Compound & Space group & Theory & Result \\
\hline
monoclinic Tb$_{2}$Fe$_{17}$C (terbium iron carbide) & C2/m & r2SCAN & volumetric mass density 8.00 g/cc; E$_{compound}$ − E$_{competing}$ phases 41 meV atom⁻¹; DOS at the Fermi level 0.42 per eV per atom \\
W8Se9S16 & P-3 & r²SCAN+rVV10 & K$_{0}$ 43 GPa \\
Na2AuP & P63/mmc & HSE06 & volumetric mass density 5.71 g/cc; E$_{compound}$ − E$_{competing}$ phases 130 meV atom⁻¹ \\
Zr8C3N4 & C2/m & r2SCAN & volumetric mass density 6.82 g/cc; E$_{compound}$ − E$_{competing}$ phases 24 meV atom⁻¹; atomization energy per atom 7.33 eV atom⁻¹; DOS at the Fermi level 0.18 per eV per atom \\